{"formula": "Si:V (Fd-3m, [V] = 7.7×10²⁰ cm⁻³, 1.56% of Si sites)", "case": "periodic array of neutral dopants, at the undoped r2SCAN lattice, no spin-orbit coupling", "xc": "LAK on r2SCAN geometries", "remark": "not checked against measurements", "mean energy of the minority-spin V d level in the valence band (above the valence band edge) [eV]": -0.52, "bottom of the minority-spin V d level in the valence band (above the valence band edge) [eV]": -0.92, "top of the minority-spin V d level in the valence band (above the valence band edge) [eV]": -0.260, "filling of the minority-spin V d level in the valence band [%]": 100, "share on V of the minority-spin V d level in the valence band [%]": 30}